Simulation summary

Calculations on the (10-11) hexagonal close-packed yttrium surface (10.9 Å thick film) with WC yield an electronic density of states near the Fermi level (within about 0.2 eV) of 2.127 states/eV per atom.
Calculations on the (110) CsCl-type LiAg surface (6.7 Å thick film) with LDA (remark: doubtful) yield an electronic density of states near the Fermi level (within about 0.2 eV) of 0.300 states/eV per atom.
With optB88-vdW, we obtain for Ag1 Ca1 Zn1 (space group C2/m, monoclinic) an electronic density of states near the Fermi level (within about 0.2 eV) of 0.561 states/eV per atom.
Calculations on N3 Sc2 Y1 (space group P-3m1, trigonal) with PW91 yield an electronic density of states near the Fermi level (within about 0.2 eV) of 0.023 states/eV per atom.